We ran revPBE on Ni6InSnBiSb [Pmm2] (remark: doubtful: it includes the strain energy of another functional's geometry) and found that its formation energy referenced to the Pmm2 phases of Ni₆In₂BiSb and Ni₆Sn₂BiSb is -3.485 meV per atom.